Task: estimate the r2SCAN+rVV10 and r2SCAN result for orthorhombic CdSmCsSe₃ (Cmcm, no. 63).
Answer: hole Frohlich coupling 2.48, hole polaron binding 51 meV, hole polaron mass 1.3 m_e and mean longitudinal polar phonon 20 meV

Task: estimate the r²SCAN result for monoclinic BiP₃O₉ (P2₁/c, no. 14).
Answer: hole Frohlich coupling 6.30 and mean longitudinal polar phonon 52 meV

Task: estimate the r2SCAN+rVV10 and r2SCAN result for tetragonal C₁₂H₁₆AgBF₄N₄O₂ (P-4, no. 81).
Answer: hole Frohlich coupling 13.6 and mean longitudinal polar phonon 19 meV

Q: What does r²SCAN give for monoclinic RhSbP (P2₁/c, no. 14)?
A: The hole Frohlich coupling is 0.136, the hole polaron binding is 4.4 meV, the hole polaron mass is 0.31 m_e and the mean longitudinal polar phonon is 32 meV.

Q: What does r²SCAN give for orthorhombic Sc₄O₄S₃ (Amm2, no. 38)?
A: The hole Frohlich coupling is 1.74, the hole polaron binding is 85 meV, the hole polaron mass is 1.0 m_e and the mean longitudinal polar phonon is 47 meV.

Q: What does r2SCAN+rVV10 and r2SCAN give for monoclinic BiSb₇Te₁₂ (C2/m, no. 12)?
A: The hole Frohlich coupling is 0.181, the hole polaron binding is 2.8 meV, the hole polaron mass is 0.092 m_e and the mean longitudinal polar phonon is 15 meV.

Task: estimate the r²SCAN result for rhombohedral TiAl₂MgO₆ (R3, no. 146).
Answer: hole Frohlich coupling 4.17, hole polaron binding 420 meV, hole polaron mass 9.3 m_e and mean longitudinal polar phonon 95 meV

Q: What does r²SCAN give for monoclinic Hf₃Sr₂O₈ (C2/m, no. 12)?
A: The hole Frohlich coupling is 5.74 and the mean longitudinal polar phonon is 68 meV.